{"formula": "short-circuited IrO2(100)/Hf0.5Zr0.5O2(001)/IrO2(100) capacitor with a polar Pca2_1 film and O-terminated electrodes", "case": "8 cation planes thick, ordered alloy, rutile IrO2 strained to fit the film, abrupt single-domain model, polarization counted from cubic fluorite, with 1/2 O added and 1/2 H added for each outermost cation at its top interface, polarized away from the top interface", "xc": "RPBE on r2SCAN+rVV10 geometries", "remark": "not checked against measurements; the reference film became distorted at an interface", "change in electron barrier height at the top interface relative to the stoichiometric interface [eV]": 0.22}
{"formula": "interstitial K in amorphous Ti35Al15N50", "case": "optimized from starting points in the largest free-volume pockets, avg. over sites", "xc": "DFT (r2SCAN)", "remark": "a learned potential made the glass", "Bader effective charge of K at its stable site, positive for electron loss [e]": 0.68, "volume assigned to potassium at rest by Bader partitioning of the charge density [Å3]": 14.2, "μ(K) at the equilibrium site [μB]": 0, "distance from K to its nearest neighbor at rest [Å]": 2.43}
{"formula": "wurtzite aluminium nitride", "sg": "P6_3mc, no. 186", "case": "germanium–carbon complex (Ge_Al–C_N), charge -1, spin 1/2, about Cs symmetry, nucleus: C with 1 Ge at 1.91 Å and 3 Al at 1.93 to 1.95 Å, part of the defect, 1.91 Å from the atom with the most spin", "xc": "PBEsol on HSE06 geometries", "remark": "this charge is never the stable one; rough, as it's sensitive to the k-mesh", "isotropic ¹³C hyperfine coupling constant [MHz]": 10.3, "dipolar ¹³C hyperfine coupling constant T (A∥ = a_iso + 2T) [MHz]": 0.88}
{"formula": "PdCl2 in its bulk form", "sg": "Pnnm", "case": "etch reaction PdCl2(s) + 2 H2(g) → PdH2(g) + 2 HCl(g)", "xc": "rev-vdW-DF2//r2SCAN+rVV10", "remark": "only r2SCAN+rVV10 has a lab check's verdict", "overall reaction energy per atom removed [eV]": 3.05}
{"formula": "tungsten(IV) selenide (WSe2)", "case": "W recoil, 2H, 6-fold Se-coordinated, 150 atoms at 0 K, r2SCAN+rVV10 cell, knock-on direction ~3° off [-1010], 38° off a bond direction, 1.6 Å miss distance to the W atom 2.9 Å downstream, E_PKA = 42.8 eV, one trajectory", "xc": "r2SCAN molecular dynamics", "potential energy increase ΔU with respect to the ideal lattice after 9.85 fs [eV]": 5.19, "potential energy increase ΔU with respect to the ideal lattice after 13.49 fs [eV]": 8.98, "potential energy increase ΔU with respect to the ideal lattice after 19.48 fs [eV]": 13.91, "potential energy increase ΔU with respect to the ideal lattice after 29.39 fs [eV]": 15.44, "potential energy increase ΔU with respect to the ideal lattice after 41.64 fs [eV]": 17.16, "potential energy increase ΔU with respect to the ideal lattice after 62.99 fs [eV]": 20.69}
{"formula": "Si cluster model Si(SiH3)3-H undergoing Si-H oxidation by H2O2 in water", "case": "oxidation in a single elementary step, 1 molar etchant, 3 more waters included explicitly", "xc": "ωB97M-V/C-PCM//B3LYP-D4", "remark": "this method missed its lab check", "ΔG of the reactant complex vs. separated reactants (25 °C) [kJ/mol]": 33.0, "Gibbs energy at 25 °C of the activated complex (forming Si···O and H···O, breaking Si···H and O···O) minus that of the isolated reactants [kJ/mol]": 151.1, "ΔGPC relative to isolated reactants (T = 25 °C) [kJ/mol]": -375.3}
{"formula": "amorphous Ga-Zn oxide (Ga:Zn = 5:1)", "case": "O atom (bonded to 3 Ga; 1.84 Å from the defect) at an O vacancy with two H 2.7 and 4.2 Å away (charge +2; as one H on metal and a hydroxyl; the missing O was bonded to 3 Ga; the metals nearest to the vacant site are Ga at 2.0 Å, Ga at 2.1 Å, Ga at 2.4 Å, Ga at 2.8 Å and Ga at 3.4 Å)", "xc": "LAK on r2SCAN geometries", "remark": "such values missed their lab check; a learned potential made the glass", "oxygen-17 quadrupolar coupling C_Q [MHz]": 4.36}
{"formula": "a-SnO2", "case": "reaction Sn-O + CH3OH → Sn-OCH3 + H-O of one molecule with one Sn-O bond, single 1.93 Å bond picked for low TS energy, attacked Sn 5-fold coordinated by O, leaving O 2-fold coordinated by Sn, bond angle at that O 141°", "xc": "transition-state theory on r2SCAN+rVV10", "remark": "not checked against measurements; a learned potential made the glass; other bonds change too; the attacked bond doesn't fully break; no tunnelling or back reaction", "log₁₀ A (pre-exponential factor A in s⁻¹, with zero-point correction, 25 °C)": 15.0, "log₁₀ A (pre-exponential factor A in s⁻¹, with zero-point correction, 400 °C)": 14.0, "log₁₀ A (pre-exponential factor A in s⁻¹, with zero-point correction, 900 °C)": 13.7}